Task: estimate the r²SCAN result for a defect pair of N incorporated on the O sublattice and Mg incorporated on the Zr sublattice in monoclinic O2Zr (charge +2, at a 3-fold site of O, C1 symmetry, local vibrational mode: the 2nd highest of 2, an asymmetric O-N-O stretch) (remark: its lab check passed, but had no case like this).
Answer: change in harmonic vibrational frequency on ¹⁵N labelling of the ¹⁴N atom of the defect -16.3 1/cm and ¹⁶O → ¹⁸O isotope shift of the harmonic frequency for an O atom 1.37 Å from the defect N atom -16.5 1/cm

Q: What does r²SCAN give for a defect pair of Mg incorporated on the Al sublattice and C incorporated on the Al sublattice in corundum (Al2O3) (charge -1, C1 symmetry, local vibrational mode: the 2nd highest of 2) (remark: its lab check passed, but had no case like this)?
A: The ¹²C→¹³C isotope shift of the harmonic frequency for the defect's C atom is -27.2 1/cm.

Task: estimate the r²SCAN result for Be on Si's site next to interstitial O in 4H-SiC (P63mc) (4H polytype, charge -1, Cs symmetry, local vibrational mode: the 2nd highest of 4, mostly of atoms other than the defect's O and Be).
Answer: harmonic wavenumber shift on replacing ¹²C with ¹³C at a neighboring site 1.36 Å from the defect O atom -30.8 1/cm

Task: estimate the r²SCAN result for a defect pair of Si incorporated on the Y sublattice and Al incorporated on the Y sublattice in cubic O3Y2 (charge +1, C1 symmetry, local vibrational mode: the 2nd highest of 5, mainly a stretch of O-Si) (remark: its lab check passed, but had no case like this).
Answer: Δω_harm (²⁸Si→³⁰Si at defect Si) -8.1 1/cm and ¹⁶O → ¹⁸O isotope shift of the harmonic frequency for an O atom 1.69 Å from the defect Si atom -25.7 1/cm

Q: What does r²SCAN give for a defect pair of F incorporated on the S sublattice and C incorporated on the S sublattice in 2H-MoS2 (P63/mmc, no. 194) (2H polytype, at the measured lattice, charge -1, Cs symmetry, local vibrational mode: the 4th highest of 4, in a phonon gap) (remark: its lab check passed, but had no case like this)?
A: The ¹²C→¹³C isotope shift of the harmonic frequency for the defect's C atom is -0.3 1/cm.

Task: estimate the r²SCAN result for a defect pair of O at an interstitial site and a substitutional S atom in Ge (at the measured lattice, charge +1, Cs symmetry, local vibrational mode: the 2nd highest of 3) (remark: the cell may be too small).
Answer: harmonic ¹⁶O → ¹⁸O isotope shift for the defect O atom -15.0 1/cm

Task: estimate the r²SCAN result for a defect pair of Zn incorporated on the Ga sublattice and N incorporated on the O sublattice in monoclinic Ga2O3 (charge +3, at a 4-fold site of Ga and a 3-fold site of O, C1 but nearly Cs symmetry, local vibrational mode: the highest of 2) (remark: its lab check passed, but had no case like this).
Answer: change in harmonic vibrational frequency on ¹⁵N labelling of the ¹⁴N atom of the defect -20.6 1/cm

Task: estimate the r²SCAN result for B on Ga's site next to interstitial N in wurtzite GaN (P63mc) (charge +3, Cs symmetry, local vibrational mode: the 3rd highest of 13).
Answer: change in harmonic vibrational frequency on ¹⁵N labelling of the ¹⁴N atom of the defect -24.2 1/cm

Q: What does r²SCAN give for a defect pair of W incorporated on the In sublattice and N incorporated on the O sublattice in bixbyite In2O3 (Ia-3, no. 206) (charge +2, C1 symmetry, local vibrational mode: the highest of 6, mainly a stretch of W-N) (remark: its lab check passed, but had no case like this)?
A: The change in harmonic vibrational frequency on ¹⁵N labelling of the ¹⁴N atom of the defect is -26.2 1/cm.

Q: What does r²SCAN give for a defect pair of a P antisite on the In site and C incorporated on the P sublattice in InP (charge +1, C3v symmetry, local vibrational mode: the 8th highest of 8 found about its light atoms, 2-fold degenerate, in a phonon gap) (remark: its lab check passed, but had no case like this; further local modes may be missing)?
A: The ¹²C→¹³C isotope shift of the harmonic frequency for the defect's C atom is -0.2 1/cm.

Task: estimate the r²SCAN result for a vacancy of W next to interstitial H in 2H-WS2 (P63/mmc) (2H polytype, at the measured lattice, charge -1, Cs symmetry, local vibrational mode: the 3rd highest of 3, a bend or wag of H across its bond to S) (remark: the ground state's spin is unsure).
Answer: deuterium isotopic shift Δν in the harmonic approximation (D substituted for the defect H) -186.1 1/cm, ν(H)/ν(D) (harmonic, H → D at the defect) 1.373 and isotopic shift of the harmonic frequency on replacing ³²S with ³⁴S at one site 1.35 Å from the H atom of the defect -0.8 1/cm

Q: What does r²SCAN give for a defect pair of N incorporated on the Te sublattice and Al incorporated on the Zn sublattice in TeZn (charge 0, C3v symmetry, local vibrational mode: the 3rd highest of 4 found about its light atoms) (remark: further local modes may be missing)?
A: The change in harmonic vibrational frequency on ¹⁵N labelling of the ¹⁴N atom of the defect is -1.8 1/cm.

Task: estimate the r²SCAN result for a defect pair of Si incorporated on the As sublattice and O incorporated on the As sublattice in AsGa (charge 0, Cs symmetry, local vibrational mode: the highest of 6).
Answer: Δω_harm (²⁸Si→³⁰Si at defect Si) -10.9 1/cm

Task: estimate the r²SCAN result for a defect pair of a N monovacancy and Si incorporated on the Al sublattice in AlN (charge -1, Cs symmetry, local vibrational mode: the highest of 2, mostly of atoms other than the defect's Si, in a phonon gap) (remark: its lab check passed, but had no case like this).
Answer: Δω_harm (²⁸Si→³⁰Si at defect Si) -1.0 1/cm and isotopic shift in harmonic frequency on replacing ¹⁴N with ¹⁵N at a site 1.86 Å from the defect's Si -3.5 1/cm

Q: What does r²SCAN give for a defect pair of N incorporated on the O sublattice and F incorporated on the O sublattice in hexagonal La2O3 (charge -2, at a 6-fold site of O and a 4-fold site of O, C1 symmetry, local vibrational mode: the only one) (remark: its lab check passed, but had no case like this; may lie within the host's longitudinal optical band)?
A: The change in harmonic vibrational frequency on ¹⁵N labelling of the ¹⁴N atom of the defect is -13.1 1/cm.